First-principles data

[r2SCAN+rVV10] 2H-WTe2 [P63/mmc]: frequency-pressure slope of the highest phonon mode = 2.1 cm-1/GPa, Grüneisen parameter of the highest-frequency mode = 0.28, γ_min for phonon modes with ω ≥ 50 cm-1 = 0.17, B = 34 GPa
[r2SCAN+rVV10] AuCu₂F₈ [P1̄], at a temperature of 300 K: frequency at 50% cumulative lattice thermal conductivity = 44 cm^-1, frequency at 90% cumulative lattice thermal conductivity = 152 cm^-1
[DFT-r2SCAN] ErRhSi [Pnma]: rms atomic displacement of erbium per Cartesian direction at 0 K = 0.032 angstrom, rms atomic displacement of rhodium per Cartesian direction at 0 K = 0.036 angstrom, rms atomic displacement of silicon per Cartesian direction at 0 K = 0.048 angstrom
[DFT-r2SCAN] BiCa₂NZn [P4/mmm]: vibrational free energy at 50 K = 33 meV/atom, vibrational free energy at 100 K = 29 meV/atom, vibrational free energy at 200 K = 10 meV/atom, vibrational free energy at 298 K = -20 meV/atom, vibrational free energy at 600 K = -155 meV/atom, vibrational free energy at 1000 K = -392 meV/atom
[DFT-r2SCAN] Ag₃LiO₆Ru₂ [C2/m], at a temperature of 300 K: median group velocity v_g of the heat carriers in the most thermally resistive direction = 1.5 km s⁻¹, median lifetime of heat-carrying phonons along the direction of lowest thermal conductivity = 11 ps
[DFT-r2SCAN] β-hafnium oxyphosphate, at a temperature of 300 K: intragranular κ_lat along the a axis (grain size 100 nm) = 4.7 W/mK, phonon thermal conductivity in the b direction inside one 100 nm grain = 3.4 W/mK, lattice thermal conductivity κ_L of an individual 100 nm crystallite along the c axis = 3.4 W/mK
[r2SCAN+rVV10] CsErS₂ [R3̄m], at a temperature of 300 K: median mean free path of heat-carrying phonons = 29 nm, thermal-conductivity-weighted median phonon group velocity = 1.9 km s⁻¹, median phonon scattering time for heat-carrying modes = 13 ps
[HSE06 + spin-orbit coupling] BaAg2SnSeS3 [P1], holes: Seebeck coefficient S at T = 300 K and doping concentration 1e+18 cm⁻³ = 389 μV K⁻¹, Seebeck coefficient S at T = 300 K and doping concentration 1e+19 cm⁻³ = 200 μV K⁻¹, Seebeck coefficient S at T = 300 K and doping concentration 1e+20 cm⁻³ = 63 μV K⁻¹